formula & system & functional & remark & A_iso(¹³⁹La) [MHz] & lanthanum-139 axial hyperfine parameter b (with A∥ = a + 2b) [MHz] \\
\hline
A-type La₂O₃ & complex of an oxygen self-interstitial and lanthanum-site hafnium, charge +2, spin 1/2, about C1 symmetry, nucleus: La with 7 O at 2.35 to 2.75 Å, 2.75 Å from the atom with the most spin & PBEsol on HSE06 geometries & the isotropic part lacks core polarization & -20.2 & -1.14 \\